Computed values

rev-vdW-DF2//r2SCAN+rVV10 predicts that the reaction SiMe3(NHSiMe3) → SiMe3* + NHSiMe3* (with one of the surface's OH pulled off it and onto the Si, so that the unit has no bond to the surface; SiMe3(NHSiMe3) = hexamethyldisilazane) on a-HfO2 with a surface OH coverage of 6.7 per nm² (1.19 nm² periodic slab model) (remark: not checked against measurements; a product has no bond to the surface, and might desorb; one patch of a glass that a learned potential made) has a reaction energy before product desorption, relative to the separated reactants of -0.72 eV.

rev-vdW-DF2//r2SCAN+rVV10 predicts that tricarbonyl(cycloheptatriene)molybdenum adsorbed on a full inhibitor layer of aniline (bound by aniline → C6H6N* + ½ H2; 4.5 per nm²), less one molecule per cell, on bare TiN(100) slab (1.78 nm² periodic slab model) (remark: not checked against measurements; its electronic state is in doubt) has a molecular adsorption energy, E(surface + molecule) − E(surface) − E(molecule) of -0.71 eV.

transition-state theory on ωB97M-V//r2SCAN+rVV10 predicts that tricarbonyl(trimethylenemethane)ruthenium adsorbed on a full inhibitor layer of phenylphosphonic acid (bound by PhPO3H2 + OH* → PC6H6O3* + H2O; 3.4 per nm²), less one molecule per cell, on a-SiO2 with a surface OH coverage of 4.1 per nm² (1.45 nm² periodic slab model) (remark: not checked against measurements; one patch of a glass that a learned potential made; the slab has a lower form; with estimated vibrations) has a molecular desorption activation energy from the local Arrhenius slope at 250 °C of 0.76 eV, a log10 k_des (k_des in s⁻¹) for desorption of the intact molecule at 150 °C of 8.4, a log10 k_des (k_des in s⁻¹) for desorption of the intact molecule at 250 °C of 10.2 and a log10 k_des (k_des in s⁻¹) for desorption of the intact molecule at 350 °C of 11.4.

transition-state theory on optB88-vdW//r2SCAN+rVV10 gives tetrakis(dimethylamido)hafnium adsorbed on a full inhibitor layer of diethyl disulfide (bound by Et2S2 → 2 C2H5S*; 2.5 per nm²), less one molecule per cell, on clean Ru(0001) surface (A = 1.57 nm², P = 10 Pa) (remark: not checked against measurements; with estimated vibrations) a log10 of the fractional coverage of physisorbed or chemisorbed intact molecules in equilibrium with the gas at 250 °C, not counting reactions of -7.6.

transition-state theory on optB88-vdW//r2SCAN+rVV10 predicts that bis(ethylcyclopentadienyl)ruthenium adsorbed on a full inhibitor layer of butylphosphonic acid (bound by BuPO3H2 → PC4H10O3* + ½ H2; 5.4 per nm²), less one molecule per cell, on bare Cu(111) (1.48 nm² cell) (remark: not checked against measurements; the reference layer relaxed to a lower form; with estimated vibrations) has a log10 k_des (k_des in s⁻¹) for desorption of the intact molecule at 150 °C of 10.7 and a log10 k_des (k_des in s⁻¹) for desorption of the intact molecule at 250 °C of 12.2.

transition-state theory on r2SCAN+rVV10 predicts that the reaction [C3H2N2]H* + Hf(NMe2)4 → [C3H2N2]Hf(NMe2)3* + HNMe2 (Hf(NMe2)4 = tetrakis(dimethylamido)hafnium) at a full inhibitor layer of imidazole (bound by imidazole → C3H3N2* + ½ H2; 6.1 per nm²), less one molecule per cell, on bare W(110) (1.48 nm² cell, gas at 10 Pa) (remark: not checked against measurements; with estimated vibrations) has an Arrhenius E_a of the reaction from the adsorbed state at 250 °C of 1.16 eV, a log₁₀ of the Arrhenius prefactor for the surface reaction starting from the adsorbed state, in s⁻¹, at 250 °C of 8.5, a log10(k/s⁻¹) from the adsorbed state at 250 °C of -2.6, a lg(k_rev/s⁻¹), T = 250 °C of 8.6 and a decadic logarithm of the reaction probability per incident molecule at 250 °C of -11.2.